Calculated properties

Calculations on WO(C₆H₆)* dissociation into WO* and C₆H₆* on W(110) with harmonic transition-state theory on r²SCAN+rVV10//rev-vdW-DF2 (remark: the same calculation in rev-vdW-DF2 missed its lab check on barriers; an adsorbate's ring lies on the surface, and has nearly left its metal) yield a log10 of the forward rate constant in s⁻¹ (200 °C) of 1.9, a log10 of the forward rate constant in s⁻¹ (300 °C) of 3.9 and a log10 of the forward rate constant in s⁻¹ (400 °C) of 5.3. With B3LYP-D4/C-PCM, we obtain for the second intermediate in the aqueous cleavage of the Ge-O bond of Ge(GeH3)(OH)2-OGeH3 (a cluster model of germanium's native oxide) by H2O2 (keeping its O-O bond) (3 further explicit waters, etchant at 1 mol/L, associative path; at this point: adduct) a Ge-O distance (bond to the leaving group) of 2.139 Å. With ωB97M-V/SMD//B3LYP-D4, we obtain for the Si–H bond of the SiGe model cluster SiH(GeH₃)₂–H oxidized by aqueous H₂O₂ in the presence of NH₃ (3 further explicit waters, etchant at 1 mol/L, its parts already together, multistep oxidation) (remark: this method missed its lab check; the change with temperature is unreliable) a Gibbs energy barrier at 80 °C (largest rise from the reactants or any minimum reached first) of 128.3 kJ/mol and a log10 of the Eyring rate per bond in s⁻¹ (80 °C, 1 mol/L of preassociated etchant) of -6.1. Calculations on the silicon nitride wet-etch step in which H2O cleaves the Si-N bond of the model cluster Si(NH₂)₃-NH₂ in aqueous solution (no further explicit waters, etchant at 1 mol/L, associative path) with LC-ωPBE-D3(BJ)/SMD//B3LYP-D4 (remark: this method missed its lab check; the change with temperature is unreliable; ωB97M-V's Si-N barriers are far below those from measured etch rates) yield a log10 of the Eyring rate per bond in s⁻¹ (80 °C, in pure water) of -2.5 and a log10 of the Eyring rate per bond in s⁻¹ (160 °C, in pure water) of -0.4. Calculations on OH* → H* + O* on Si-terminated Mo₃Si(110) with 11.8 O/nm² preadsorbed (1.35 nm² cell) with RPBE//rev-vdW-DF2 (remark: the surface itself rearranges; the layer has a lower arrangement that the search missed; the layer rearranges into a higher form than its reference, and a lower one may exist) yield an activation barrier from the adsorbed reactant of 1.89 eV. Calculations on the band of the bend of SiH bonded to three Si (8 modes per cell) at the reacting site after the step SnCl4(g) → SnCl3* + Cl* (at two bonded surface atoms (bare Si and bare Si)) on otherwise H-covered Si(110) (1.3 nm² cell) with rev-vdW-DF2 (remark: the product may have lower forms) yield a harmonic wavenumber (intensity-weighted mean) of 605 cm-1. Calculations on gaseous BF(OH2) (name: aquafluoroboron) with PBE0-D3(BJ)//ωB97X-D3(BJ) (remark: not checked against measurements; the neutral has a lower form; this method's vertical and adiabatic electronic energies are in an impossible order, so at least one is poor) yield an adiabatic electron affinity (the anion is in loosely held pieces) of 2.51 eV. Calculations on the reaction Rh(EtCp)(chd)* → Rh(chd)* + (EtCp)* on Rh(111) precovered with 10.2 H per nm² (1.57 nm² cell, chd: 1,3-cyclohexadiene) with r²SCAN+rVV10//rev-vdW-DF2 (remark: the same calculation in rev-vdW-DF2 missed its lab check on clean surfaces' barriers; the clean surface's value is doubtful; DFT didn't follow the whole path; the saddle is mainly another motion than the bond's breaking; the slab's lower magnetic state isn't used) yield an energy of the transition state less that on the clean surface, both relative to the gas of 0.33 eV.